Simulation summary

DD-r2SCANH predicts that La2ZnPtO6 [R-3] has a computed band gap of 3.88 eV. HSE gives Ca2Fe2Ge2C [C2/m, No. 12] a computed band gap of 0.00 eV. DD-r2SCANH predicts that AgIn5S4Se4 [P-42m, No. 111] has a computed band gap of 1.50 eV. HISS gives K2Na2TiTe4 [C222] (-1% biaxial strain in the (100) plane) a computed band gap of 2.39 eV.